Simulation summary

Task: estimate the r²SCAN result for rhombohedral Re5WTi2 (space group R-3m).
Answer: volume 14.9 Å³ per atom

Task: estimate the r²SCAN+rVV10 result for orthorhombic InK3P2 (space group Ibam).
Answer: volume 30.7 Å³ per atom